Simulation summary

| crystal | functional | scattering efficiency of the most intense Raman band [×10⁻⁹ per cm per sr] | total Raman scattering efficiency [×10⁻⁹ per cm per sr] |
|---|---|---|---|
| 3C-AlN | r2SCAN meta-GGA | 45 | 45 |